First-principles data

We ran Boltzmann equation in r2SCAN on La4Y2O6Te3 in I4/mmm (temperature: 300) and found that its average κ$_{L}$ at 300 K (BTE, r2SCAN) is 4.47 W/(m K) and its wave-like tunneling fraction of the lattice thermal conductivity at 300 K from the Boltzmann transport equation with r2SCAN is 5 %.

Measurements on LaSc3(BO3)4 (monoclinic, C2/c) find a thermal conductivity of 3.2 W/(m K) (single crystal, 300 K, undoped). We ran Boltzmann equation in r2SCAN on beta-LaSc3(BO3)4 in R32 and found that its average κ$_{L}$ at 300 K (BTE, r2SCAN) is 2.72 W/(m K).

When 2H-LiTaS2 in P63/mmc (temperature: 300) is calculated with Boltzmann equation in r2SCAN, the average κ$_{L}$ at 300 K (BTE, r2SCAN) is 13.06 W/(m K).

When K$_{2}$Li$_{3}$InO$_{4}$ in P2$_{1}$/c is calculated with Boltzmann equation in r2SCAN, the average κ$_{L}$ at 300 K (BTE, r2SCAN) is 1.61 W/(m K), the ratio of maximum to minimum directional lattice thermal conductivity at 300 K from the Boltzmann transport equation with the r2SCAN functional is 1.83, the minimum principal component of κ$_{ph}$(300 K) from the BTE at the r²SCAN level is 1.16 W/(m K) and the r2SCAN average phonon linewidth-to-frequency ratio at 300 K is 5.1 %.

We ran Boltzmann equation in r2SCAN on Na$_{2}$InO$_{2}$F in Pmmn and found that its average κ$_{L}$ at 300 K (BTE, r2SCAN) is 8.18 W/(m K).

When CsPdTe$_{2}$ in Cmce (temperature: 300) is calculated with Boltzmann equation in r2SCAN+rVV10, the average κ$_{L}$ at 300 K (BTE, r2SCAN) is 0.35 W/(m K), the minimum principal component of κ$_{ph}$(300 K) from the BTE at the r²SCAN level is 0.23 W/(m K), the ratio of maximum to minimum directional lattice thermal conductivity at 300 K from the Boltzmann transport equation with the r2SCAN functional is 1.85, the mean relative phonon linewidth at 300 K (dispersion-corrected r2SCAN) is 4.1 % and the coherence fraction κ$_{C}$/(κ$_{P}$ + κ$_{C}$) at 300 K in vdW-corrected r2SCAN is 30 %.

We ran Boltzmann equation in r2SCAN+rVV10 on ZrBrCl in P$\bar{3}$m1 (temperature: 300) and found that its average κ$_{L}$ at 300 K (BTE, r2SCAN) is 17.48 W/(m K).

We ran Boltzmann equation in r2SCAN on Cs$_{3}$AgGe$_{4}$ in Pmmn (temperature: 300) and found that its average κ$_{L}$ at 300 K (BTE, r2SCAN) is 0.43 W/(m K).

We ran Boltzmann equation in r2SCAN on La4OsBr4 in C2/c (temperature: 300) and found that its average κ$_{L}$ at 300 K (BTE, r2SCAN) is 0.50 W/(m K).

We ran Boltzmann equation in r2SCAN on PMW in Pmn2$_{1}$ (temperature: 300) and found that its average κ$_{L}$ at 300 K (BTE, r2SCAN) is 1.31 W/(m K).

When K$_{2}$TlBi$_{2}$ in Pnma (temperature: 300) is calculated with Boltzmann equation in r2SCAN+rVV10, the average κ$_{L}$ at 300 K (BTE, r2SCAN) is 0.24 W/(m K), the minimum principal component of κ$_{ph}$(300 K) from the BTE at the r²SCAN level is 0.21 W/(m K), the ratio of maximum to minimum directional lattice thermal conductivity at 300 K from the Boltzmann transport equation with the r2SCAN functional is 1.37, the mean relative phonon linewidth at 300 K (dispersion-corrected r2SCAN) is 5.0 % and the coherence fraction κ$_{C}$/(κ$_{P}$ + κ$_{C}$) at 300 K in vdW-corrected r2SCAN is 30 %.

We ran Boltzmann equation in r2SCAN on SrTh$_{2}$N$_{2}$F$_{4}$ in I4/mmm (temperature: 300) and found that its average κ$_{L}$ at 300 K (BTE, r2SCAN) is 6.53 W/(m K).

We ran Boltzmann equation in r2SCAN+rVV10 on Rh$_{2}$UO$_{6}$ in P$\bar{3}$1m (temperature: 300) and found that its average κ$_{L}$ at 300 K (BTE, r2SCAN) is 29.95 W/(m K).

We ran Boltzmann equation in r2SCAN on Na$_{3}$ScCl$_{6}$ in R$\bar{3}$ (temperature: 300) and found that its average κ$_{L}$ at 300 K (BTE, r2SCAN) is 0.94 W/(m K).

When CsNbMoN$_{4}$ in P31c is calculated with Boltzmann equation in r2SCAN, the average κ$_{L}$ at 300 K (BTE, r2SCAN) is 1.99 W/(m K), the ratio of maximum to minimum directional lattice thermal conductivity at 300 K from the Boltzmann transport equation with the r2SCAN functional is 1.75 and the minimum principal component of κ$_{ph}$(300 K) from the BTE at the r²SCAN level is 1.60 W/(m K).

When SrLu2S4 in Pnma (temperature: 300) is calculated with Boltzmann equation in r2SCAN, the average κ$_{L}$ at 300 K (BTE, r2SCAN) is 2.88 W/(m K), the lowest directional κ$_{L}$ at 300 K (r2SCAN) is 1.90 W/(m K), the lattice thermal conductivity anisotropy κ$_{max}$/κ$_{min}$ at 300 K (r2SCAN) is 2.4, the r2SCAN average phonon linewidth-to-frequency ratio at 300 K is 1.8 % and the wave-like tunneling fraction of the lattice thermal conductivity at 300 K from the Boltzmann transport equation with r2SCAN is 6 %.

We ran Boltzmann equation in r2SCAN+rVV10 on TaOI$_{2}$ in Pmmn (temperature: 300) and found that its average κ$_{L}$ at 300 K (BTE, r2SCAN) is 11.05 W/(m K), its mean relative phonon linewidth at 300 K (dispersion-corrected r2SCAN) is 1.0 % and its wave-like tunneling fraction of the lattice thermal conductivity at 300 K from the Boltzmann transport equation with r2SCAN is 1 %.

When beta-zirconium nitride iodide (temperature: 300) is calculated with Boltzmann equation in r2SCAN+rVV10, the average κ$_{L}$ at 300 K (BTE, r2SCAN) is 11.34 W/(m K).

We ran Boltzmann equation in r2SCAN on KLa2PaO6 in P63/mmc (temperature: 300) and found that its average κ$_{L}$ at 300 K (BTE, r2SCAN) is 4.09 W/(m K).

When tetragonal LaHoO₂Te in P4/nmm (temperature: 300) is calculated with Boltzmann equation in r2SCAN, the average κ$_{L}$ at 300 K (BTE, r2SCAN) is 5.04 W/(m K), the lowest directional κ$_{L}$ at 300 K (r2SCAN) is 1.75 W/(m K), the lattice thermal conductivity anisotropy κ$_{max}$/κ$_{min}$ at 300 K (r2SCAN) is 3.8, the r2SCAN average phonon linewidth-to-frequency ratio at 300 K is 1.8 % and the wave-like tunneling fraction of the lattice thermal conductivity at 300 K from the Boltzmann transport equation with r2SCAN is 3 %.

When NbS$_{2}$Cl$_{2}$ in C2/m is calculated with Boltzmann equation in r2SCAN+D4, the average κ$_{L}$ at 300 K (BTE, r2SCAN) is 6.85 W/(m K), the minimum principal component of κ$_{ph}$(300 K) from the BTE at the r²SCAN level is 0.83 W/(m K) and the wave-like tunneling fraction of the lattice thermal conductivity at 300 K from the Boltzmann transport equation with r2SCAN is 2 %.

We ran Boltzmann equation in r2SCAN+rVV10 on Rb$_{2}$Li$_{2}$TiTe$_{4}$ in P4$_{2}$/mcm (temperature: 300) and found that its average κ$_{L}$ at 300 K (BTE, r2SCAN) is 0.54 W/(m K).

When KIrSe2 in R-3m (temperature: 300) is calculated with Boltzmann equation in r2SCAN, the average κ$_{L}$ at 300 K (BTE, r2SCAN) is 6.48 W/(m K), the lowest directional κ$_{L}$ at 300 K (r2SCAN) is 2.26 W/(m K), the lattice thermal conductivity anisotropy κ$_{max}$/κ$_{min}$ at 300 K (r2SCAN) is 3.8, the r2SCAN average phonon linewidth-to-frequency ratio at 300 K is 1.0 % and the wave-like tunneling fraction of the lattice thermal conductivity at 300 K from the Boltzmann transport equation with r2SCAN is 1 %.

When NdLuO$_{2}$Br$_{2}$ in P4mm (temperature: 300) is calculated with Boltzmann equation in r2SCAN+rVV10, the average κ$_{L}$ at 300 K (BTE, r2SCAN) is 3.41 W/(m K), the minimum principal component of κ$_{ph}$(300 K) from the BTE at the r²SCAN level is 0.55 W/(m K), the r2SCAN+rVV10 anisotropy ratio (max/min) of the lattice thermal conductivity at 300 K is 8.9, the mean relative phonon linewidth at 300 K (dispersion-corrected r2SCAN) is 2.2 % and the wave-like tunneling fraction of the lattice thermal conductivity at 300 K from the Boltzmann transport equation with r2SCAN is 4 %.

We ran Boltzmann equation in r2SCAN+rVV10 on K$_{2}$GeAs$_{2}$ in Ibam and found that its average κ$_{L}$ at 300 K (BTE, r2SCAN) is 1.49 W/(m K), its minimum principal component of κ$_{ph}$(300 K) from the BTE at the r²SCAN level is 0.86 W/(m K) and its ratio of maximum to minimum directional lattice thermal conductivity at 300 K from the Boltzmann transport equation with the r2SCAN functional is 2.89.

When mullite-type PbAlO(BO$_{3}$) (temperature: 300) is calculated with Boltzmann equation in r2SCAN, the average κ$_{L}$ at 300 K (BTE, r2SCAN) is 4.84 W/(m K), the lowest directional κ$_{L}$ at 300 K (r2SCAN) is 3.98 W/(m K), the lattice thermal conductivity anisotropy κ$_{max}$/κ$_{min}$ at 300 K (r2SCAN) is 1.5, the r2SCAN average phonon linewidth-to-frequency ratio at 300 K is 1.8 % and the wave-like tunneling fraction of the lattice thermal conductivity at 300 K from the Boltzmann transport equation with r2SCAN is 10 %.